Simulation summary

According to LDA, Cu2ZnGa2Se4S (Cm) has a formation energy referenced to the Cm phases of Cu2ZnGa2S5 and Cu2ZnGa2Se5 of 6.523 meV atom⁻¹.